At the r²SCAN level, ScHfN<sub>2</sub> in P-3m1, no. 164 shows a density of 8.76 g/cm³, an energy above competing phases of 353 meV/atom, a cohesive energy of 6.75 eV/atom and a states at Fermi level of 0.23 per eV per atom.
According to r²SCAN, ordered OsGa<sub>0.5</sub>Al<sub>1.5</sub> in Amm2, no. 38 has a density of 10.62 g/cm³, an energy above competing phases of 17 meV/atom and a cohesive energy of 5.50 eV/atom.
In the lab, Ti(IO3)4 (phase not stated) shows a density of 4.08 g/cm³ (305 K, pycnometry). At the r²SCAN+rVV10 level, titanium iodate in P-1, no. 2 shows a density of 5.03 g/cm³, an energy above competing phases of -12 meV/atom and a cohesive energy of 3.49 eV/atom.
At the LDA level, Ni<sub>3</sub>In<sub>2</sub>Sb in P3m1, no. 156 shows a density of 8.95 g/cm³, an energy above competing phases of 49 meV/atom and a states at Fermi level of 0.44 per eV per atom.
At the r²SCAN+rVV10 level, Sc<sub>9</sub>Bi<sub>5</sub>O<sub>5</sub> in P-1, no. 2 shows a density of 6.88 g/cm³, an energy above competing phases of 27 meV/atom, a cohesive energy of 5.57 eV/atom and a states at Fermi level of 0.31 per eV per atom.
At the r²SCAN level, Ni<sub>6</sub>ZnGa<sub>3</sub> in P2<sub>1</sub>/m, no. 11 shows a density of 9.04 g/cm³, an energy above competing phases of 43 meV/atom, a cohesive energy of 4.07 eV/atom and a states at Fermi level of 0.48 per eV per atom.
According to r²SCAN, Ba<sub>4</sub>RuO<sub>6</sub> in I4/mmm, no. 139 has a density of 6.43 g/cm³, an energy above competing phases of 0 meV/atom, a cohesive energy of 5.33 eV/atom and a states at Fermi level of 0.15 per eV per atom.
According to r²SCAN, CeTh6HfO16 in Cm (no spin) has a density of 9.70 g/cm³ and a cohesive energy of 7.85 eV/atom.
At the r²SCAN level, ordered In<sub>0.25</sub>Al<sub>0.75</sub>P in P-43m, no. 215 shows a density of 3.05 g/cm³, an energy above competing phases of 12 meV/atom and a cohesive energy of 3.98 eV/atom.
According to r²SCAN+D4, Sb9Te in R-3m has a density of 6.51 g/cm³, an energy above competing phases of 21 meV/atom and a states at Fermi level of 0.19 per eV per atom.
According to r²SCAN+rVV10, RbNaO in R-3m, no. 166 has a density of 3.41 g/cm³, an energy above competing phases of 62 meV/atom and a cohesive energy of 2.81 eV/atom.
According to r²SCAN, Ir5Be3Si2 in I4/m has a density of 14.97 g/cm³, an energy above competing phases of 3 meV/atom, a cohesive energy of 6.39 eV/atom and a states at Fermi level of 0.10 per eV per atom.
According to r²SCAN+rVV10, Ba<sub>2</sub>BeS<sub>2</sub>F<sub>2</sub> in Ibam, no. 72 has a density of 4.44 g/cm³, an energy above competing phases of 80 meV/atom and a cohesive energy of 5.18 eV/atom.
According to r²SCAN, ZrVGe in I4/mmm, no. 139 has a density of 6.94 g/cm³, an energy above competing phases of -87 meV/atom, a cohesive energy of 5.50 eV/atom and a states at Fermi level of 0.34 per eV per atom.
According to r²SCAN+U, Pb<sub>2</sub>MnO<sub>4</sub> in P4<sub>2</sub>/mbc, no. 135 has a density of 8.17 g/cm³ and an energy above competing phases of 33 meV/atom.
At the r²SCAN level, SrCa<sub>2</sub>Ni<sub>3</sub>Ir<sub>3</sub> in C2/m, no. 12 shows a density of 10.07 g/cm³, an energy above competing phases of 36 meV/atom, a cohesive energy of 4.91 eV/atom and a states at Fermi level of 0.55 per eV per atom.